compound; symmetry; case; method; averaged surface energy E_surf [J/m^2]; mean direction-averaged surface stress (tensile positive) [N/m]; measured
TaWB; Cmcm; (110) surface, ending in half a plane of W over B and, on the other side, ending in half a plane of W over Ta; r²SCAN; 4.28; 3.2; -
4H-elemental silver(101̄1) slab; -; terminated by Ag over Ag and Ag; r²SCAN; 0.98; 1.0; Ag (Fm-3m): mean surface energy 1.14 J/m²
La₂NiRhGe₄(011) slab; Amm2, no. 38; terminated by La over Ge and Rh and, on the other side, terminated by La over Ge and Ni; r²SCAN; 1.20; 1.5; -
La₂NiRh₂(110) slab; Cmce, no. 64; terminated by Ni over LaRh and, on the other side, terminated by LaRh over LaRh; r²SCAN; 1.18; 1.7; -